Computed values

Formula; Symmetry; System; Functional; Remark; Result
VN; P-6m2; Ta solute, element-rich limits at μ_i = μ_i(pure element) or where a vacancy formation energy reaches zero, other compounds neglected; optB86b-vdW on r2SCAN geometries; "not checked against measurements; this route is in doubt"; "activation energy for interstitial diffusion at equilibrium under V-rich conditions, referenced to the most stable site 12.42 eV; activation energy for interstitial diffusion at equilibrium under N-rich conditions, referenced to the most stable site 15.15 eV"
regular Si atom (as a self-trapping site) near the interface of SiO2 on the polar faces of 4H-SiC (model 3); -; interface 1 between 4H-SiC (Si face, (0001)) and amorphous SiO2, 2.6 Å into the SiO2, 4 O nearest neighbours; DFT-r2SCAN; "one site in one model; shallow levels aren't counted"; energetically favoured defect charge q throughout the energy gap of 4H-SiC 0.00 e
a single Ag adatom on monolayer 1T-ZrS2; -; -; transition-state theory on r2SCAN+rVV10; "this method missed its lab check on barriers; may depend on the cell and k-mesh; only a scale, as the barrier is under 3 kT"; single-path hopping rate in the most favorable direction at 400 °C 9.8e+10 s⁻¹
Mo3Si; Pm-3n; interstitial N (N_i), energetically preferred site, N with 1 Si and 2 Mo neighbors, NH3 as the N source, H2 released; r2SCAN+rVV10 on rescaled r2SCAN geometries; not checked against measurements; "solution energy without ZPE correction 3.26 eV; energy of dissolution (r2SCAN ZPVE included) 2.85 eV"